Simulation summary

r2SCAN+rVV10 predicts that acetone adsorbed on fluorinated α-Al2O3(0001), with 15.3 bridging F per nm² (coverage 0.73 per nm², intact) has a surface deformation energy of 0.02 eV, an adsorbate deformation energy of 0.00 eV, an adsorbate-slab interaction energy, excluding deformation energies of -0.36 eV and a non-local dispersion part of the adsorption energy of -0.22 eV.
B3LYP-D4/C-PCM predicts that the second transition state of Si-N bond breaking during aqueous etching of SiCN with H3PO4 (modeled by the Si(OH)3-N(CH3)2 cluster) (3 further explicit waters, etchant at 1 mol/L, associative path; at this point: Si-N breaks) has a Si–N distance to the leaving group of 2.765 Å and an imaginary frequency magnitude of 46 cm^-1.
HISS gives an N dangling bond (backed by two Si) near the interface of Si3N4 on Si(001) (0.4 Å into the Si from interface 1, total charge 0, reaction: N• + H2 → N-H + H) (remark: one path at one site in one model; the released atom ends up bonded, not free; the reactants have a lower arrangement; not checked against measurements) an energy change from the isolated neutral dangling bond and gaseous H2 to the initial state of 0.72 eV.
HSE06 on r2SCAN geometries predicts that an O vacancy holding one H (charge 0; as H on metal; the missing O was bonded to 2 Ga and 1 Zn; nearest metals Ga at 1.9 Å, Ga at 2.0 Å, Zn at 2.1 Å, Ga at 2.6 Å and Zn at 3.1 Å) in amorphous Ga-Zn oxide (Ga:Zn = 2:1) (remark: not checked against measurements; a learned potential made the glass; this form is never the stable one in HSE06) has a standard deviation of the full EPR spectrum due to In, Ga and H hyperfine splittings of 90.9 mT, a root-mean-square width of the entire electron spin resonance spectrum arising from indium, gallium and hydrogen hyperfine interactions (neglecting the nucleus that broadens it most) of 5.0 mT and a participation ratio P of the spin distribution (~170-atom cell, whole cell = 1) of 0.031.
rev-vdW-DF2 predicts that solid W(NtBu)2(py)2Cl2 (molecular crystal, space group Pna21, 4 formula units per primitive cell) has an average tungsten–chlorine bond length of 2.425 Å, an average tungsten–nitrogen bond length of 2.095 Å, a shortest intermolecular Cl···H distance of 2.61 Å, a shortest intermolecular C···H distance of 2.70 Å and a min. intermol. H-H dist. of 2.15 Å.
r2SCAN+rVV10 predicts that a single W adatom on Cu(110) (remark: functionals disagree on its spin) has a closest Cu separation at the diffusion saddle point (lowest-barrier hop) of 2.43 Å, a vertical distance above the clean surface's outermost atom at the saddle of the minimum-barrier hop of 1.03 Å, a Bader charge at the transition state of the lowest-barrier hop of 0.31 e and a size of the adatom's Hirshfeld spin moment at the activated state of the easiest hop of 2.50 μB.
HSE06 ΔSCF on r2SCAN geometries predicts that the (V_Ga–Si_Ga) defect complex in monoclinic gallium(III) oxide (charge -2, on the Ga site with 4 O at 1.84 to 1.87 Å, atom: Si with 6 O at 1.75 to 1.85 Å, part of the defect) (remark: such values missed their lab check; the frozen core may make Si's shifts 10 to 20% too large) has a Si 2p core-level shift with respect to Si_Ga in the +1 charge state of -1.26 eV.
TASK on r2SCAN geometries gives P42/mnm SnO2 containing 8.6×10²⁰ F atoms/cm³ in place of 1.56% of the O atoms (periodic charge-neutral doping, pristine r2SCAN lattice constants, SOC not included) (remark: not checked against measurements) a calculated energy gap of the pure host crystal of 2.652 eV.
LAK + Boltzmann transport with a constant mean free path gives Nb5Ge3 (I4/mcm) (r2SCAN structure) (remark: the same calculation in r2SCAN missed its lab check) an initial slope dρ_H/dB of the ordinary Hall resistivity for B ∥ a at 295 K (negative if electron-like) of -4.01 ×10⁻¹⁰ m³/C, a low-field ordinary Hall coefficient RH at 295 K for B ∥ c of -1.04 ×10⁻¹⁰ m³/C and an orientationally averaged weak-field ordinary Hall coefficient at 295 K of -3.02 ×10⁻¹⁰ m³/C.
CCSD(T)//ωB97X-D3(BJ) gives the polar dissociation of an isolated AsH2(CF3) molecule by electron impact to isomerized AsH(CF3)⁺ and H⁻ (remark: not checked against measurements) an Eth (thermochemical, 0 K) of 11.22 eV.
optB88-vdW//r2SCAN+rVV10 predicts that the reaction N-H* + SiMe2(C2H4CF3)(NMe2) → N-SiMe2(C2H4CF3)* + HNMe2 (SiMe2(C2H4CF3)(NMe2) = (dimethylamino)dimethyl(3,3,3-trifluoropropyl)silane) on amorphous Si3N4 with 4.3 NH2 and 4.3 NH per nm² (1.16 nm² cell) (remark: r2SCAN+rVV10 missed its lab check on barriers; its edge-sharing tetrahedra may be unusually reactive; one patch of a glass that a learned potential made; the slab has a lower form) has a surface reaction barrier starting from the adsorbed state of 1.36 eV and an energy of the transition state with respect to the separated reactants of 0.30 eV.
r2SCAN ΔSCF gives a Ga atom (neighbours O at 1.81, 1.84, 1.90 and 2.30 Å; H at 1.69 Å; nearest metal Zn at 2.93 Å; 1.69 Å from the defect) at interstitial H (charge -1; as H on metal; nearest metals Ga at 1.7 Å, Ga at 1.7 Å, Ga at 2.8 Å, Ga at 3.1 Å and Zn at 3.3 Å) in amorphous In-Ga-Zn oxide (In:Ga:Zn = 2:1:1) (remark: not checked against measurements; a learned potential made the glass; usually not the lowest form at this charge; without the cell's charged background, about 0.2 eV higher per unit of positive charge) a gallium 2p core-level binding energy minus its mean value in the film without defects of 0.04 eV.